When ordered Ge₀.₆₂₅Si₀.₃₇₅ (Cm, monoclinic) ([100] axis strained uniaxially by +4.5%) is calculated with PET-MAD-S 1.6 (machine-learned potential), the E(ε) − E(0) is 16.80 meV atom⁻¹ and the tension-positive uniaxial stress is 5.566 GPa.
When an ultrathin sheet of NbWS₂Te₂ (both in-plane lattice constants changed by -1%) is calculated with PET-MAD-S 1.6 (machine-learned potential), the E(ε) − E(0) is 2.492 meV atom⁻¹ and the average in-plane stress σ2D (+ tensile, − compressive) is -1.205 N/m.
When LiAgNb₂O₆ (R3, rhombohedral) ((0001) in-plane biaxial strain of +1.2%) is calculated with PET-OMAD-S (machine-learned potential), the E(ε) − E(0) is 3.210 meV atom⁻¹ and the mean biaxial stress (tension positive) is 3.491 GPa.
We ran GFN1-xTB (tight binding) on ordered Sn₀.₇₅Si₀.₂₅ (P3m1, trigonal) ((0001) in-plane biaxial strain of -2%) and found that its E(ε) − E(0) is 5.215 meV atom⁻¹ and its mean biaxial stress (tension positive) is -1.559 GPa.
When GeSi5 (C2/m) (-4.5% uniaxial strain along [010], other dimensions held) is calculated with MACE-MPA-0 (machine-learned potential), the E(ε) − E(0) is 21.13 meV atom⁻¹ and the tension-positive uniaxial stress is -7.245 GPa.
When TaRu₃ (Pm3̄m, cubic) ([110] axis strained uniaxially by +1.5%) is calculated with LAK (remark: doubtful: the k-mesh, or the interpolation on it, may be too coarse), the E(ε) − E(0) is 2.798 meV atom⁻¹ and the tension-positive uniaxial stress is 4.326 GPa.
When alpha-Ge₃N₄ ([0001] axis strained uniaxially by +3.6%) is calculated with SevenNet-0 (machine-learned potential), the E(ε) − E(0) is 11.34 meV atom⁻¹ and the tension-positive uniaxial stress is 7.815 GPa.
We ran GFN1-xTB (tight binding) on tsumoite (BiTe) ((0001) in-plane biaxial strain of +0.8%) and found that its E(ε) − E(0) is 0.594 meV atom⁻¹ and its mean biaxial stress (tension positive) is 0.384 GPa.